Computed values

crystal; system; theory; remark; result
reaction Rh(CH2CHCCH2)(Cp)* → Rh(Cp)* + CH2CHCCH2* on Rh(211); -; r2SCAN+rVV10//rev-vdW-DF2; "this method puts whole depositions too far uphill; the slab's lower magnetic state isn't used"; reaction energy at infinite separation of the adsorbed species -0.21 eV
dissociation of adsorbed Al(N(CH3)2)(Cp) into adsorbed Al(Cp) and N(CH3)2 fragments on the Al/Co-terminated CoAl(110) surface; -; rev-vdW-DF2; this method puts whole depositions too far uphill; reaction energy at infinite separation of the adsorbed species 0.34 eV
splitting of an adsorbed H2 molecule into 2 H adatoms on H-precovered Mo(110), initial H coverage 8.0 nm⁻²; supercell area of 1.12 nm²; r2SCAN+rVV10//rev-vdW-DF2; "not checked against measurements; it may split as it lands"; reaction energy at infinite separation of the adsorbed species -1.09 eV
reaction Ti(N(CH3)2)2(NH)* → Ti(N(CH3)2)2* + NH* on N/Ti-terminated TiN(100); -; r2SCAN+rVV10//rev-vdW-DF2; this method puts whole depositions too far uphill; reaction energy at infinite separation of the adsorbed species 1.95 eV
AlH2(N(CH3)2)(a) → AlH(N(CH3)2)(a) + H(a) on RhAl (110) with Al/Rh termination; -; r2SCAN+rVV10//rev-vdW-DF2; this method puts whole depositions too far uphill; reaction energy at infinite separation of the adsorbed species -0.11 eV
Cu native-oxide surrogate, Cu2O(100) with 5.6 bridging OH per square nanometer; "reaction C2H3O2* + H2 → AcOH + H* at a full inhibitor layer of acetic acid (bound by AcOH + OH* → C2H3O2* + H2O; 5.6 per nm²), surface cell area 1.43 nm²"; HSE06-D3(BJ)//r2SCAN+rVV10; "r2SCAN+rVV10 missed its lab check on layers' densities and losses; the gaseous product is hardly bound there; the reference surface relaxed to a lower form"; reaction energy from the separated reactants to the adsorbed products 0.42 eV
SiOCH model surface of methylated a-SiO2 (2.8 Si-CH3/nm², 1.4 OH/nm²); "reaction Hacac → acac* + H* (by O-H scission, opening one of the surface's Si-O bonds; Hacac = acetylacetone (enol)), surface cell area 1.45 nm²"; optB88-vdW//r2SCAN+rVV10; "not checked against measurements; one patch of a glass that a learned potential made; the slab may have a lower form"; reaction energy from the separated reactants to the adsorbed products -1.01 eV
elementary step CH2NH2* + * → CH2NH* + H* on TaSi2(10-12) with Si termination; -; r2SCAN+rVV10//rev-vdW-DF2; "not checked against measurements; the surface itself rearranges"; reaction energy at infinite separation of the adsorbed species -0.07 eV
the reaction Pt(CH3)(CO)* → Pt(CH3)* + CO* on Pt(111); -; rev-vdW-DF2; this method puts whole depositions too far uphill; reaction energy at infinite separation of the adsorbed species 0.00 eV
a-SiCN:H with 21 at.% H (modeled as Si46N32C26H28); reaction Si-H + NH3 → Si-NH2 + H2 of one molecule with one Si-H bond, minimum over the sampled bonds of this type; PBE0-D3(BJ) on r2SCAN+rVV10 geometries; "the same calculation in r2SCAN+rVV10 missed its lab check on reaction energies; the glass is a bond-switching model; this glass's gap and easiest reactions may be those of defects"; final-state energy relative to the free reactant molecule and pristine glass (by-product in the gas phase, negative if exoergic) -0.80 eV
OH-terminated amorphous HfO2 (6.7 OH nm⁻²); "reaction [C2H2N3]* + Hf(NMe2)4 → NMe2* + [C2H2N3]Hf(NMe2)3* (Hf(NMe2)4 = tetrakis(dimethylamido)hafnium) at a full inhibitor layer of 1,2,4-triazole (bound by triazole + OH* → C2H2N3* + H2O; 4.2 per nm²), less one molecule per cell,, surface cell area 1.19 nm²"; ωB97M-V//r2SCAN+rVV10; "not checked against measurements; one patch of a glass that a learned potential made"; reaction energy from the separated reactants to the adsorbed products -1.09 eV
amorphous organosilicate dielectric (SiCOH) averaging 0.33 methyl groups per silicon atom (simulated as Si30C10O55H30); reaction Si-CH3 + HCl → Si-Cl + CH4 of one molecule with one Si-CH3 bond, one representative site, d(Si–C) = 1.84 Å, attacked Si bound to 3 O + 1 C, leaving C to 3 H + 1 Si, ∠Si–C–X = 107°, 113°, 114°; PBE0-D3(BJ) on r2SCAN+rVV10 geometries; "the same calculation in r2SCAN+rVV10 missed its lab check on reaction energies; the glass is a bond-switching model"; final-state energy relative to the free reactant molecule and pristine glass (by-product in the gas phase, negative if exoergic) -0.95 eV
clean (110) facet of W; reaction CF3C2H4SH → C3H4F3S* + H* (by S-H scission), surface cell area 1.13 nm²; r2SCAN+rVV10; not checked against measurements; reaction energy from the separated reactants to the adsorbed products -3.56 eV
NH2/NH-terminated amorphous Si3N4 (4.3 NH2/nm², 4.3 NH/nm²); "reaction N-H* + Ru(tmm)(CO)3 → N-Ru(CO)3(tmm·H)* (Ru(tmm)(CO)3 = tricarbonyl(trimethylenemethane)ruthenium) at a full inhibitor layer of dichlorodimethylsilane (bound by SiMe2Cl2 + H* → SiC2H6Cl* + HCl; 2.6 per nm²), surface cell area 1.16 nm²"; HSE06-D3(BJ)//r2SCAN+rVV10; "not checked against measurements; its edge-sharing tetrahedra may be unusually reactive; one patch of a glass that a learned potential made; the slab has a lower form"; reaction energy from the separated reactants to the adsorbed products 2.12 eV
reaction Ru(C2H5)Cp(CO)2* → Ru(C2H5)Cp(CO)* + CO* on Ru(10-11); -; rev-vdW-DF2; "this method puts whole depositions too far uphill; a bond is so stretched that an adsorbate may be little more than its pieces"; reaction energy at infinite separation of the adsorbed species -1.44 eV
dissociation of adsorbed SiH3I into adsorbed SiH2I and adsorbed H on the Si-terminated (021) surface of C49-TiSi2 (indexed with a < c < b); -; RPBE//rev-vdW-DF2; not checked against measurements; reaction energy at infinite separation of the adsorbed species -1.04 eV
AlH(CH3)2* → Al(CH3)2* + H* on Al-precovered Al/Sc-terminated Al3Sc(111) (16.4 Al/nm²); supercell area of 1.16 nm²; optB88-vdW//rev-vdW-DF2; "this method puts whole depositions too far uphill; the surface itself rearranges; the layer rearranges into a lower form than its reference; an adsorbed state may be short-lived"; reaction energy at infinite separation of the adsorbed species 0.19 eV
the reaction Ru(Me-amd)2* → Ru(Me-amd)* + Me-amd* on Ru/Si-terminated CsCl-type RuSi(110); Me-amd: N,N'-dimethylacetamidinate; r2SCAN+rVV10//rev-vdW-DF2; this method puts whole depositions too far uphill; reaction energy at infinite separation of the adsorbed species 0.73 eV
reaction Ta(CH3)3Cl2* + AlCl2* → Ta(CH3)3Cl* + AlCl3* on the Al-terminated Al3Ta(110) surface; -; r2SCAN+rVV10//rev-vdW-DF2; "this method puts whole depositions too far uphill; an adsorbed state has a lower form, perhaps behind a barrier"; reaction energy at infinite separation of the adsorbed species -2.40 eV
hydroxylated (-111) surface of monoclinic ZrO2, with 4.5 bridging OH groups per nm²; "reaction Ru(tmm)(CO)3 → Ru(tmm)(CO)2* + CO (Ru(tmm)(CO)3 = tricarbonyl(trimethylenemethane)ruthenium) at a full inhibitor layer of butanethiol (bound by BuSH + OH* → C4H9S* + H2O; 3.0 per nm²), surface cell area 1.33 nm²"; optB88-vdW//r2SCAN+rVV10; not checked against measurements; reaction energy from the separated reactants to the adsorbed products 0.85 eV
Si(110) slab with the remaining surface sites capped by H atoms; "reaction Si2H5* + H* → SiH2* + SiH4(g) (elimination from an adsorbed fragment; the group's SiH3 leaves with the other site's H, and its Si atom bonds to that site) at two bonded surface atoms (Ge-Si2H5 and Ge-H), cell area 1.25 nm²"; HSE06-D3(BJ)//r2SCAN+rVV10; not checked against measurements; "energy of reaction including desorption of the gaseous product 1.72 eV; reaction energy (to the adsorbed products, before desorption) 1.48 eV; gaseous product desorption energy 0.24 eV"
reaction Ir(Me-amd)* → Ir* + Me-amd* on Si-terminated IrSi(011) (axes b < a < c); Me-amd: N,N'-dimethylacetamidinate; r2SCAN+rVV10//rev-vdW-DF2; this method puts whole depositions too far uphill; reaction energy at infinite separation of the adsorbed species 0.40 eV
*CF4 → *CF3 + *F over Ir(211); -; r2SCAN+rVV10//rev-vdW-DF2; not checked against measurements; reaction energy at infinite separation of the adsorbed species -1.15 eV
reaction TaCpN* → TaN* + (Cp)* on N-terminated ε-TaN(10-11); -; RPBE//rev-vdW-DF2; this method puts whole depositions too far uphill; reaction energy at infinite separation of the adsorbed species 1.16 eV
step in which adsorbed AlCl3 and adsorbed NiCl2 react to give adsorbed AlCl4 and adsorbed NiCl on Al/Ni-terminated NiAl(110); -; r2SCAN+rVV10//rev-vdW-DF2; this method puts whole depositions too far uphill; reaction energy at infinite separation of the adsorbed species 0.67 eV
Ge(100)-(2×1):F with one F per dimer atom; "etch step (*Ge)GeF3 + HF(g) → *GeH + GeF4(g) (HF breaking the last Ge-Ge back bond; once the site has reacted with 2 F2), cell area 1.28 nm²"; rev-vdW-DF2//r2SCAN+rVV10; "not checked against measurements; may include the relief of strain in an etched pit"; net energy change from isolated reactants to isolated products 0.42 eV
H-terminated Al0.25Ga0.75N(0001); reaction H* + H* → H2(g) (recombinative desorption) at two neighbouring top atoms (Ga-H and Ga-H), 0.75 ML H coverage, 1.04 nm² surface cell; ωB97M-V//r2SCAN+rVV10; "not checked against measurements; one random arrangement of the alloy"; "energy change of reaction, final state = separated products 2.70 eV; surface reaction energy excluding product desorption 2.42 eV; product desorption energy 0.28 eV"
CH3C(CH)CH2* dissociation to CH3C(CH)CH* + H* over the hexagonal MoSi2(10-11) surface with Si termination; -; r2SCAN+rVV10//rev-vdW-DF2; not checked against measurements; reaction energy at infinite separation of the adsorbed species -0.51 eV
F-terminated Si(100)-(2×1), one F per dimer atom; "etch step (*Si)SiF3 + F2(g) → *SiF + SiF4(g) (F2 breaking the last Si-Si back bond; once the site has reacted with 2 F2), 1.18 nm² supercell"; rev-vdW-DF2//r2SCAN+rVV10; not checked against measurements; energy of reaction between the separated reactants and the separated products -7.49 eV
amorphous WO3 with 4.1 OH per nm² (a model of tungsten's native oxide); "reaction Ru(tmm)(CO)3 → Ru(tmm)(CO)2* + CO (Ru(tmm)(CO)3 = tricarbonyl(trimethylenemethane)ruthenium) at a full inhibitor layer of trimethoxy(propyl)silane (bound by Si(nPr)(OMe)3 + H* → SiC5H13O2* + CH4O; 2.0 per nm²), less one molecule per cell,, 1.46 nm² cell"; HSE06-D3(BJ)//r2SCAN+rVV10; "not checked against measurements; one patch of a glass that a learned potential made"; E(separated products) − E(separated reactants) 1.06 eV
amorphous SiO2 with one OH group to six Si (modelled as Si36O75H6); reaction Si-O + HF → Si-F + H-O of one molecule with one Si-O bond, at one 1.62 Å bond picked as typical, with the attacked Si bonded to 4 O, and the leaving O to 2 Si at an angle of 131° to the bond; PBE0-D3(BJ) on r2SCAN+rVV10 geometries; "the same calculation in r2SCAN+rVV10 missed its lab check on reaction energies; the glass is a bond-switching model; the attacked bond doesn't fully break"; E(product) − E(empty glass) − E(free molecule) 0.31 eV
SiH2I(ads) → SiH2(ads) + I(ads) on Si-terminated RhSi(011) (MnP type, axes b < a < c); -; r2SCAN+rVV10//rev-vdW-DF2; not checked against measurements; reaction energy at infinite separation of the adsorbed species -0.01 eV